Simulation summary

RuY2O6 (No. 14) by r²SCAN -> average vibrational frequency of the yttrium atoms 164 1/cm, average vibrational frequency of the ruthenium atoms 263 1/cm, average vibrational frequency of the oxygen atoms 420 1/cm